DFT results

Crystal  System  Method  Remark  Activation barrier (from the adsorbed state) [eV]  Transition-state energy (relative to the separated reactants) [eV]  Reverse barrier [eV]  Overall barrier (largest rise from any state to a later one) [eV]
amorphous SiO2 with 1.4 free OH per nm²  etch step (*O)2SiF2 + HCl(g) → (*O)SiClF2 + *OH (HCl breaking the Si-O back bond; once the site has reacted with 1 HF), at the Si that starts bonded to F at 1.58, F at 1.58, O at 1.59 and O at 1.61 Å, whose 1.59 Å bond breaks, 1.45 nm² cell  RPBE//r2SCAN+rVV10  r2SCAN+rVV10 missed its lab check on barriers; one patch of a glass that a learned potential made; one site of one small amorphous model; the surface is metastable, as it has a lower form  1.53  1.75  0.81  1.75